Calculated properties

vitreous CaMgSi2O6, reaction Mg-O + NH3 → Mg-NH2 + H-O of one molecule with one Mg-O bond, at one 2.19 Å bond picked as typical, with the attacked Mg bonded to 6 O, and the leaving O to 1 Si, 2 Mg and 1 Ca at angles of 93°, 113° and 138° to the bond by transition-state theory on r²SCAN+rVV10 (remark: not checked against measurements; a learned potential made the glass; other bonds change too; the search is unsure in glasses with a metal; includes the molecule's move from another atom, where it may react more easily; no tunnelling or back reaction) => intrinsic rate constant at 400 °C with the molecule in place at the bond (log10 of the value in s⁻¹) -1.4, intrinsic rate constant at 900 °C with the molecule in place at the bond (log10 of the value in s⁻¹) 4.3
initially bare bixbyite Y2O3(111), after replacing 1.5 O per nm² by 2 Br each, 1.94 nm² cell by r²SCAN+rVV10 (remark: from a provisional projection) => ICOHP_avg,before of retained Y–O back bonds for surface Y that ends up bonded to 1 added Br -3.77 eV, final-state average ICOHP of the unbroken back bonds to O of surface Y atoms having 1 added Br neighbours -3.71 eV
hydroxylated α-Al2O3(0001), with 15.3 bridging OH per nm², band of the antisymmetric C-H stretch of CH3 bonded to Si (the lower in wavenumber of 2 such; 2 modes per cell) at the reacting site after the step O-H* + O-SiMe2(NMe2)* → (O)2SiMe2* + HNMe2 (earlier: SiMe2(NMe2)2 binds at O-H and loses NMe2 as HNMe2), 1.4 nm² cell by rev-vdW-DF2 (remark: not checked against measurements; the product may have lower forms) => out-of-plane IR intensity per cell 11 km/mol
the aqueous cleavage of the Si-O bond of Si(CH3)(OH)2-OSiH3 (a cluster model of a low-k organosilicate) by F⁻, no further explicit waters, etchant at 1 mol/L, associative path by r²SCAN-D4/SMD//B3LYP-D4 (remark: this method missed its lab check; with so few waters the separated reactants lie too high, so the etchant seems too reactive) => G(reactant complex) − G(separated reactants) at 25 °C -49.8 kJ/mol, G(TS1) − G(separated reactants) for Si–F formation at 25 °C -16.1 kJ/mol, ΔG of the adduct intermediate with respect to the separate reactants at 25 °C -39.2 kJ/mol, ΔG of TS2 vs. separated reactants (Si–O cleavage, 25 °C) -14.3 kJ/mol, Gibbs free energy of the product complex relative to the separated reactants at 25 °C -43.2 kJ/mol
Ir (Fm-3m, No. 225), atomic H adsorbate on the (111)-oriented surface, unreconstructed, with the B step (close-packed, with a triangular microfacet), on the vicinal (332) surface with terraces 12.5 Å wide, one H per 8.1 Å of step, with H in the terrace's middle, in an hcp hollow, bonded to 3 Ir of the terrace by r²SCAN+rVV10 on rescaled PBEsol geometries (remark: not checked against measurements) => ΔE vs. lowest-energy terrace site 0.13 eV
clean (111) facet of bixbyite-structured In2O3, Hf atom (in Cl3Hf; bonded to 3 Cl, and to 3 O of the surface) of reacted HfCl4 (split into Cl3Hf (on In and O) and Cl (on In)), coverage 0.56 per nm² by HSE06 ΔSCF on r²SCAN+rVV10 geometries (remark: not checked against measurements; other products may be lower; less sure for a transition metal in a compound) => ΔBE(Hf 4f7/2) vs. gas-phase HfCl4 (reference Hf bonded to 4 Cl) -2.13 eV
*RuHF4 + *H → *RuF4 + *H2 on the mixed Al/Ru-terminated RuAl(110) surface by optB88-vdW//rev-vdW-DF2 (remark: the same calculation in rev-vdW-DF2 missed its lab check; only an estimate, as no saddle converged) => activation barrier from reactants adsorbed at infinite separation 1.28 eV
amorphous oxide with a metal composition of In:Ga:Zn = 3:2:1, In atom (neighbours O at 2.07, 2.17, 2.18 and 2.28 Å; H at 1.75 Å; nearest metal Ga at 3.22 Å; 1.75 Å from the defect) at interstitial H (charge -1; as H on metal; nearest metals In at 1.8 Å, Ga at 2.5 Å, Zn at 2.7 Å, In at 3.0 Å and Ga at 3.1 Å) by r2SCAN (remark: not checked against measurements; a learned potential made the glass; usually not the lowest form at this charge; without the cell's charged background, about 0.2 eV higher per unit of positive charge; with the core hole its sign may differ) => In 1s BE shift (initial state only) vs. mean In BE of the defect-free film -0.07 eV, defect-induced initial-state shift in the In 1s binding energy of the same atom -0.49 eV
interstitial O near the interface of amorphous Al2O3 on amorphous InGa3Zn2O8, 1.9 Å into the amorphous InGa3Zn2O8 from interface 1, bonded to 2 Ga + 1 Zn at charge +1, bonded to 1 Ga + 1 In + 1 Zn at charge -2 by r2SCAN (remark: one site in one model; the defect moves or rebonds away from this site; its depth differs with its charge; the same calculation in HSE06 missed its lab check) => disproportionation energy U_eff for 2 D^q → D^(q+1) + D^(q−1), q = 0 0.66 eV
Hf1 O2 (Pca2_1, No. 29), yttrium substitutional on hafnium adjacent to a zirconium substitutional on hafnium, charge 0, spin 1/2, about C1 symmetry, nucleus: Hf with 7 O at 2.08 to 2.21 Å, 2.13 Å from the atom with the most spin by r²SCAN on HSE06 geometries (remark: the electron may be partly the host's own; the isotropic part lacks core polarization) => ¹⁷⁷Hf isotropic hyperfine parameter a_iso -16.3 MHz, axial part (A∥ − A_iso)/2 of the ¹⁷⁷Hf hyperfine tensor -0.49 MHz
bixbyite La2O3, boron substitutional on oxygen by DD-RSH-CAM (remark: r2SCAN misplaces the host's 4f levels; an unsure finite-size correction; the host's gap may be too wide) => (5+/4+) CTL above the VBM 3.38 eV, (5+/4+) CTL below the CBM 2.84 eV
Li1 Rh3 (Imm2, No. 44), averaged over orientations, single crystal with fully diffuse surfaces by RPBE + a Boltzmann size-effect model (remark: not checked against measurements; its bulk resistivity comes from a calculation that missed its lab check) => square-wire resistivity at 295 K and 5 nm linewidth 30.2 μΩ-cm, square-wire resistivity at 295 K and 10 nm linewidth 22.2 μΩ-cm, square-wire resistivity at 295 K and 20 nm linewidth 18.3 μΩ-cm, square-wire resistivity at 295 K and 50 nm linewidth 16.1 μΩ-cm